Calculated properties

1. O vacancy occupied by a single H atom in amorphous In-Sn-Zn-O (In:Sn:Zn = 1:1:1), charge 0, with H bonded to Sn at 1.83 Å, Sn at 2.12 Å, and 2.52 Å from the nearest O: DFT-r2SCAN (remark: a learned potential made the glass) Bader charge on H -0.42 e